DFT results

DFT-PBEsol run on tungsten diboride (WB₂) [R-3m, No. 166], Ti substituting for W, 12.5% Ti finished: DOS near EF (about ±0.4 eV) = 0.265 states/eV per atom